First-principles data

[harmonic transition-state theory on rev-vdW-DF2] CH3C(C)C(C)CH2(a) → CH2C(C)C(C)CH2(a) + H(a) on the Ru(0001) facet (remark: this method missed its lab check on barriers): log10 of the forward rate constant in s⁻¹ (200 °C) = 4.7, log10 of the forward rate constant in s⁻¹ (300 °C) = 6.1, log10 of the forward rate constant in s⁻¹ (400 °C) = 7.1, log10 of the backward rate constant in s⁻¹ (300 °C, per site at unit coverages) = 5.4
[harmonic transition-state theory on rev-vdW-DF2] surface decomposition of CHOH* to COH* + H* on the Al termination of RuAl(100) (remark: this method missed its lab check on barriers): log10 of the forward rate constant in s⁻¹ (200 °C) = 2.7, log10 of the forward rate constant in s⁻¹ (300 °C) = 4.5, log10 of the forward rate constant in s⁻¹ (400 °C) = 5.8, log10 of the backward rate constant in s⁻¹ (300 °C, per site at unit coverages) = 8.5
[harmonic transition-state theory on rev-vdW-DF2] dissociation of adsorbed RhH into adsorbed Rh and H on Rh(111) (remark: this method missed its lab check on barriers): log10 of the forward rate constant in s⁻¹ (200 °C) = 10.8, log10 of the forward rate constant in s⁻¹ (300 °C) = 11.1, log10 of the forward rate constant in s⁻¹ (400 °C) = 11.4, log10 of the backward rate constant in s⁻¹ (300 °C, per site at unit coverages) = 11.6
[harmonic transition-state theory on rev-vdW-DF2] dissociation of adsorbed MoI3 into MoI2* and I* on Si-terminated t-MoSi2(112) (tetragonal) (remark: this method missed its lab check on barriers): log10 of the forward rate constant in s⁻¹ (200 °C) = 12.0, log10 of the forward rate constant in s⁻¹ (300 °C) = 12.1, log10 of the forward rate constant in s⁻¹ (400 °C) = 12.1, log10 of the backward rate constant in s⁻¹ (300 °C, per site at unit coverages) = 10.0
[harmonic transition-state theory on optB88-vdW//rev-vdW-DF2] Al–N(CH3)2 bond cleavage in Al(N(CH3)2)(Cp)* to give Al(Cp)* and N(CH3)2* on the Al/Ni-terminated (110) surface of NiAl (remark: the same calculation in rev-vdW-DF2 missed its lab check on barriers): log10 of the forward rate constant in s⁻¹ (200 °C) = 5.5, log10 of the forward rate constant in s⁻¹ (300 °C) = 6.8, log10 of the forward rate constant in s⁻¹ (400 °C) = 7.8, log10 of the backward rate constant in s⁻¹ (300 °C, per site at unit coverages) = 10.4
[harmonic transition-state theory on optB88-vdW//rev-vdW-DF2] CH2CH(C)O + O → CHCH(C)O + OH reaction with all species adsorbed on Mo(111) (remark: the same calculation in rev-vdW-DF2 missed its lab check on barriers): log10 of the forward rate constant in s⁻¹ (200 °C, per site at unit coverages) = -2.7, log10 of the forward rate constant in s⁻¹ (300 °C, per site at unit coverages) = 0.0, log10 of the forward rate constant in s⁻¹ (400 °C, per site at unit coverages) = 2.0, log10 of the backward rate constant in s⁻¹ (300 °C, per site at unit coverages) = 1.9
[harmonic transition-state theory on rev-vdW-DF2] surface decomposition of SiH3F* to SiH2F* + H* on the Si termination of Mo3Si(110) (remark: this method missed its lab check on barriers; no saddle was found on the path): log10 of the forward rate constant in s⁻¹ (200 °C) = 9.8, log10 of the forward rate constant in s⁻¹ (300 °C) = 10.5, log10 of the forward rate constant in s⁻¹ (400 °C) = 10.9, log10 of the reaction probability per collision from the gas (300 °C) = 0.0
[harmonic transition-state theory on rev-vdW-DF2] the reaction SiFI2* → SiFI* + I* on Si-terminated CoSi2(111) (remark: this method missed its lab check on barriers): log10 of the forward rate constant in s⁻¹ (200 °C) = 12.1, log10 of the forward rate constant in s⁻¹ (300 °C) = 12.1, log10 of the forward rate constant in s⁻¹ (400 °C) = 12.1, log10 of the backward rate constant in s⁻¹ (300 °C, per site at unit coverages) = 8.9
[harmonic transition-state theory on RPBE//rev-vdW-DF2] CH3C(O)CH2O(a) → CH3C(CH2)O(a) + O(a) on the Cu(111) facet: log10 of the forward rate constant in s⁻¹ (200 °C) = -0.1, log10 of the forward rate constant in s⁻¹ (300 °C) = 2.1, log10 of the forward rate constant in s⁻¹ (400 °C) = 3.6, log10 of the backward rate constant in s⁻¹ (300 °C, per site at unit coverages) = 7.3
[harmonic transition-state theory on rev-vdW-DF2] reaction cyclo[CH(SiCl3)CHCHCHCH]* → cyclo[CH(SiCl2)CHCHCHCH]* + Cl* on Si-terminated TiSi(210) (axes b < c < a) (remark: this method missed its lab check on barriers): log10 of the forward rate constant in s⁻¹ (200 °C) = 5.3, log10 of the forward rate constant in s⁻¹ (300 °C) = 6.3, log10 of the forward rate constant in s⁻¹ (400 °C) = 7.1, log10 of the backward rate constant in s⁻¹ (300 °C, per site at unit coverages) = -8.1, log10 of the reaction probability per collision from the gas (300 °C) = -2.6
[harmonic transition-state theory on r2SCAN+rVV10//rev-vdW-DF2] cleavage of fluorine from surface-bound CF2CCHCCF, with CCCHCCF2 and F both staying adsorbed, on θ-CuAl2(001) terminated by aluminum (remark: the same calculation in rev-vdW-DF2 missed its lab check on barriers; the saddle has no imaginary mode on a rigid slab; the saddle is mainly another motion than the bond's breaking): log10 of the forward rate constant in s⁻¹ (200 °C) = 12.8, log10 of the forward rate constant in s⁻¹ (300 °C) = 12.7, log10 of the forward rate constant in s⁻¹ (400 °C) = 12.6, log10 of the backward rate constant in s⁻¹ (300 °C, per site at unit coverages) = -6.4, log10 of the reaction probability per collision from the gas (300 °C) = 0.0
[harmonic transition-state theory on rev-vdW-DF2] Mo(NH3)Cl* → MoCl* + NH3* on the Mo/N-terminated β-Mo2N(001) surface (remark: this method missed its lab check on barriers): log10 of the forward rate constant in s⁻¹ (200 °C) = 4.3, log10 of the forward rate constant in s⁻¹ (300 °C) = 5.8, log10 of the forward rate constant in s⁻¹ (400 °C) = 6.8
[harmonic transition-state theory on RPBE//rev-vdW-DF2] surface reaction cyclo[CH(SiH3)CHCHCHCH]* → cyclo[CH(SiH2)CHCHCHCH]* + H* on a δ-Ni2Si(100) surface terminated by Ni (axes chosen so that b < a < c) (remark: it probably has a faster way to split): log10 of the forward rate constant in s⁻¹ (200 °C) = 13.0, log10 of the forward rate constant in s⁻¹ (300 °C) = 13.0, log10 of the forward rate constant in s⁻¹ (400 °C) = 13.1, log10 of the backward rate constant in s⁻¹ (300 °C, per site at unit coverages) = 11.7, log10 of the reaction probability per collision from the gas (300 °C) = 0.0
[harmonic transition-state theory on optB88-vdW//rev-vdW-DF2] AlH(CH3)2Cl* dissociation into AlH(CH3)Cl* and CH3* on the Al/Rh-terminated RhAl(110) surface (remark: the same calculation in rev-vdW-DF2 missed its lab check on barriers; a bond is so stretched that an adsorbate may be little more than its pieces; only an estimate, as no saddle converged): log10 of the forward rate constant in s⁻¹ (200 °C) = 12.9, log10 of the forward rate constant in s⁻¹ (300 °C) = 12.9, log10 of the forward rate constant in s⁻¹ (400 °C) = 12.8
[harmonic transition-state theory on r2SCAN+rVV10//rev-vdW-DF2] decomposition of chemisorbed or physisorbed CH2CCHCCH to surface-bound CHCCHCCH and H on Al/Co-terminated CoAl(110) (remark: the same calculation in rev-vdW-DF2 missed its lab check on barriers; the slab's lower magnetic state isn't used): log10 of the forward rate constant in s⁻¹ (200 °C) = 9.9, log10 of the forward rate constant in s⁻¹ (300 °C) = 10.4, log10 of the forward rate constant in s⁻¹ (400 °C) = 10.8, log10 of the backward rate constant in s⁻¹ (300 °C, per site at unit coverages) = 4.9, log10 of the reaction probability per collision from the gas (300 °C) = 0.0
[harmonic transition-state theory on rev-vdW-DF2] conversion of surface-bound N(CH3)2 and HCOOH into surface-bound HN(CH3)2 and HCOO on W(110) (remark: this method missed its lab check on barriers): log10 of the forward rate constant in s⁻¹ (200 °C, per site at unit coverages) = 7.6, log10 of the forward rate constant in s⁻¹ (300 °C, per site at unit coverages) = 8.5, log10 of the forward rate constant in s⁻¹ (400 °C, per site at unit coverages) = 9.2, log10 of the backward rate constant in s⁻¹ (300 °C, per site at unit coverages) = 5.7
[harmonic transition-state theory on rev-vdW-DF2] the reaction SiCl3N(CH3)2* → N(CH3)2* + SiCl3* on Si-terminated tetragonal WSi2(112) (remark: this method missed its lab check on barriers; only an estimate, as no saddle converged): log10 of the forward rate constant in s⁻¹ (200 °C) = 0.3, log10 of the forward rate constant in s⁻¹ (300 °C) = 2.6, log10 of the forward rate constant in s⁻¹ (400 °C) = 4.2, log10 of the backward rate constant in s⁻¹ (300 °C, per site at unit coverages) = -7.4, log10 of the reaction probability per collision from the gas (300 °C) = -8.0
[harmonic transition-state theory on RPBE//rev-vdW-DF2] the reaction Al(N(CH3)2)3* + TiCpCl3* → Al(N(CH3)2)3Cl* + TiCpCl2* on Al-terminated Al3Ti(110): log10 of the forward rate constant in s⁻¹ (200 °C, per site at unit coverages) = -8.8, log10 of the forward rate constant in s⁻¹ (300 °C, per site at unit coverages) = -5.3, log10 of the forward rate constant in s⁻¹ (400 °C, per site at unit coverages) = -2.9, log10 of the backward rate constant in s⁻¹ (300 °C, per site at unit coverages) = -3.4
[harmonic transition-state theory on RPBE//rev-vdW-DF2] reaction SiH2Cl2* → SiHCl2* + H* on Si-terminated ZrSi2(021) (axes c < a < b) (remark: the reactant is unbound in this method, so this means little): log10 of the forward rate constant in s⁻¹ (200 °C) = 11.0, log10 of the forward rate constant in s⁻¹ (300 °C) = 11.3, log10 of the forward rate constant in s⁻¹ (400 °C) = 11.4
[harmonic transition-state theory on optB88-vdW//rev-vdW-DF2] cyclo[C(CH2CH3)(SiCl2)CHCHCHCH]* → EtCp* + SiCl2* on Si-terminated NiSi2(111) (remark: the same calculation in rev-vdW-DF2 missed its lab check on barriers): log10 of the forward rate constant in s⁻¹ (200 °C) = -1.3, log10 of the forward rate constant in s⁻¹ (300 °C) = 1.3, log10 of the forward rate constant in s⁻¹ (400 °C) = 3.1, log10 of the backward rate constant in s⁻¹ (300 °C, per site at unit coverages) = -0.6
[harmonic transition-state theory on rev-vdW-DF2] BH2Cl(a) → BH2(a) + Cl(a) on the Co(0001) facet (remark: this method missed its lab check on barriers): log10 of the forward rate constant in s⁻¹ (200 °C) = 10.4, log10 of the forward rate constant in s⁻¹ (300 °C) = 10.9, log10 of the forward rate constant in s⁻¹ (400 °C) = 11.2, log10 of the backward rate constant in s⁻¹ (300 °C, per site at unit coverages) = 7.8, log10 of the reaction probability per collision from the gas (300 °C) = 0.0
[harmonic transition-state theory on rev-vdW-DF2] Ir(CH2CHCH2) + O → Ir(CH2CHCH) + OH reaction with all species adsorbed on Ir(211) (remark: this method missed its lab check on barriers): log10 of the forward rate constant in s⁻¹ (200 °C, per site at unit coverages) = -1.0, log10 of the forward rate constant in s⁻¹ (300 °C, per site at unit coverages) = 1.4, log10 of the forward rate constant in s⁻¹ (400 °C, per site at unit coverages) = 3.1, log10 of the backward rate constant in s⁻¹ (300 °C, per site at unit coverages) = 0.9
[harmonic transition-state theory on r2SCAN+rVV10//rev-vdW-DF2] Br loss from SiBr2I* to give SiBrI* and Br* on the Si-terminated (210) facet of HfSi (axis convention b < c < a) (remark: the same calculation in rev-vdW-DF2 missed its lab check on barriers): log10 of the forward rate constant in s⁻¹ (200 °C) = 11.5, log10 of the forward rate constant in s⁻¹ (300 °C) = 11.7, log10 of the forward rate constant in s⁻¹ (400 °C) = 11.8, log10 of the backward rate constant in s⁻¹ (300 °C, per site at unit coverages) = 7.7
[harmonic transition-state theory on rev-vdW-DF2] the reaction TiI2* + H* → TiI* + HI* on Al-terminated γ-TiAl(110) (remark: this method missed its lab check on barriers; only an estimate, as no saddle converged): log10 of the forward rate constant in s⁻¹ (200 °C, per site at unit coverages) = -11.0, log10 of the forward rate constant in s⁻¹ (300 °C, per site at unit coverages) = -6.5, log10 of the forward rate constant in s⁻¹ (400 °C, per site at unit coverages) = -3.3, log10 of the backward rate constant in s⁻¹ (300 °C, per site at unit coverages) = 13.1
[harmonic transition-state theory on RPBE//rev-vdW-DF2] reaction of adsorbed H2O with adsorbed O to form 2 adsorbed OH on silicon-terminated NbSi2(10-12) (remark: the surface itself rearranges): log10 of the forward rate constant in s⁻¹ (200 °C, per site at unit coverages) = 10.0, log10 of the forward rate constant in s⁻¹ (300 °C, per site at unit coverages) = 10.1, log10 of the forward rate constant in s⁻¹ (400 °C, per site at unit coverages) = 10.3
[harmonic transition-state theory on r2SCAN+rVV10//rev-vdW-DF2] reaction Ti(N(CH3)2)3(Cp)* → Ti(cyclo[CCHCHCHCH])(N(CH3)2)3* + H* on Si-terminated C54-TiSi2(111) (remark: the same calculation in rev-vdW-DF2 missed its lab check on barriers; the surface itself rearranges; no saddle, as the path falls straight to the products): log10 of the forward rate constant in s⁻¹ (200 °C) = 1.2, log10 of the forward rate constant in s⁻¹ (300 °C) = 3.1, log10 of the forward rate constant in s⁻¹ (400 °C) = 4.4, log10 of the backward rate constant in s⁻¹ (300 °C, per site at unit coverages) = 3.1, log10 of the reaction probability per collision from the gas (300 °C) = -6.2
[harmonic transition-state theory on rev-vdW-DF2] the reaction Al(N(CH3)2)3F* → Al(N(CH3)2)3* + F* on Al-terminated Al3Ta(110) (remark: this method missed its lab check on barriers): log10 of the forward rate constant in s⁻¹ (200 °C) = 8.4, log10 of the forward rate constant in s⁻¹ (300 °C) = 9.4, log10 of the forward rate constant in s⁻¹ (400 °C) = 10.1, log10 of the backward rate constant in s⁻¹ (300 °C, per site at unit coverages) = 7.1
[harmonic transition-state theory on rev-vdW-DF2] surface decomposition of SiHCl2* to SiHCl* + Cl* on the Si termination of TaSi2(10-12) (remark: this method missed its lab check on barriers): log10 of the forward rate constant in s⁻¹ (200 °C) = 10.1, log10 of the forward rate constant in s⁻¹ (300 °C) = 10.5, log10 of the forward rate constant in s⁻¹ (400 °C) = 10.8, log10 of the backward rate constant in s⁻¹ (300 °C, per site at unit coverages) = 5.7
[harmonic transition-state theory on r2SCAN+rVV10//rev-vdW-DF2] decomposition of chemisorbed or physisorbed CH2CHCH to surface-bound CHCHCH and H on Hf/N-terminated HfN(100) (remark: the same calculation in rev-vdW-DF2 missed its lab check on barriers; the program warned about an electronic state): log10 of the forward rate constant in s⁻¹ (200 °C) = 4.5, log10 of the forward rate constant in s⁻¹ (300 °C) = 5.9, log10 of the forward rate constant in s⁻¹ (400 °C) = 7.0, log10 of the backward rate constant in s⁻¹ (300 °C, per site at unit coverages) = 4.9
[harmonic transition-state theory on RPBE//rev-vdW-DF2] splitting of molecularly adsorbed B2 into 2 B adatoms on Al/Sc-terminated Al3Sc(111) (remark: the surface itself rearranges; an adsorbed atom has sunk below the surface; the saddle has no imaginary mode on a rigid slab): log10 of the forward rate constant in s⁻¹ (200 °C) = -16.3, log10 of the forward rate constant in s⁻¹ (300 °C) = -11.1, log10 of the forward rate constant in s⁻¹ (400 °C) = -7.5, log10 of the backward rate constant in s⁻¹ (300 °C, per site at unit coverages) = -3.5
[harmonic transition-state theory on r2SCAN+rVV10//rev-vdW-DF2] decomposition of chemisorbed or physisorbed CH3N(CH3)CH2CH2NCH3 to surface-bound CH3N(CH3)CH2CH2NCH2 and H on Ni/Si-terminated NiSi(111) (remark: the same calculation in rev-vdW-DF2 missed its lab check on barriers): log10 of the forward rate constant in s⁻¹ (200 °C) = 5.5, log10 of the forward rate constant in s⁻¹ (300 °C) = 6.7, log10 of the forward rate constant in s⁻¹ (400 °C) = 7.6, log10 of the backward rate constant in s⁻¹ (300 °C, per site at unit coverages) = 2.4
[harmonic transition-state theory on RPBE//rev-vdW-DF2] the reaction CO2* → CO* + O* on Pt(111) (remark: the reactant is unbound in this method, so this means little): log10 of the forward rate constant in s⁻¹ (200 °C) = -6.6, log10 of the forward rate constant in s⁻¹ (300 °C) = -3.6, log10 of the forward rate constant in s⁻¹ (400 °C) = -1.5